Calculated properties

CuBiOTe in P4/nmm, (100) surface, 8.0 Å film / PBE+rVV10L / electron affinity χ 3.70 eV
NiGe, (100) slab, thickness of about 8 Å, with substitution of the outermost Ge by Si / PBE+SOC (remark: doubtful) / DOS near E_F (about ±0.2 eV) 0.587 states/eV per atom
A-type Y2O3 in P-3m1, (11-20) surface, 3.6 Å film / HSE06@PBE / electron affinity χ 1.51 eV [lab value: Y2O3 (Ia-3): electron affinity = 1.84 eV]
B2 LaHg, neutral missing mercury atom, 32-atom supercell / DFT-PBE (remark: doubtful) / DOS near E_F (about ±0.4 eV) 1.195 states/eV per atom
Mn2SeTe in R3m, (11-20) surface plane, 8.5 Å thick film / DFT-PBEsol (remark: not the ground state) / surface energy γ 0.39 J m-2
Ag2In3 in P-3m1, (0001) surface plane, 5.8 Å thick film / r²SCAN+D4 (remark: doubtful) / work function 4.12 eV
Na2LaLuO4 in I-4m2 / RPBE / volume per atom 15.2 Å3/atom
TiSiO4 in F-43m, neutral Si-on-Ti antisite, 24-atom cell, from the pure elements / DFT (LDA) / E_f 1.26 eV
ScGe2SbTe5 in P3m1 / DFT (LDA) / E_form -0.41 eV per atom
Ag4Al3GaSe4Te4 in C2 / PET-OMat-S+D3(BJ) (machine-learned potential) / E_form -0.37 eV per atom
HfSeTe in P3m1 / PBE+D3(BJ) / DOS near E_F (about ±0.2 eV) 0.217 states/eV per atom / average Fermi velocity 4.194 10⁵ m/s
ilmenite ZnSnO3, (0001) surface plane, 9.4 Å thick film / DFT-PBEsol / surface energy γ 0.48 J m-2
rutile (TiO2) / DFT (LDA) / calculated E_g (direct) 1.716 eV [lab value: smallest direct gap = 3.2 eV (rutile)]
AlCu in P4/mmm / DFT-r2SCAN / DOS near E_F (about ±0.2 eV) 0.350 states/eV per atom
Ge2SbAuTe5 in P3m1, (11-20) surface plane, 4.3 Å thick film / DFT-PBEsol / electron affinity χ 4.06 eV
cubic CaF2, (311) surface plane, 9.7 Å thick film / DFT-PBE / electron affinity χ 1.50 eV